First-principles data

Task: estimate the DFT (r2SCAN) result for orthorhombic CaGa$_2$Mg$_4$ [Cmmm].
Answer: reflectivity (450 nm) 68 %, reflectivity (550 nm) 65 %, reflectivity (633 nm) 67 % and reflectivity (650 nm) 66 %

Q: What does DFT (r2SCAN) give for orthorhombic H$_6$Ti$_5$ [Immm]?
A: The reflectivity (450 nm) is 49 %, the reflectivity (550 nm) is 49 %, the reflectivity (633 nm) is 51 % and the reflectivity (650 nm) is 51 %.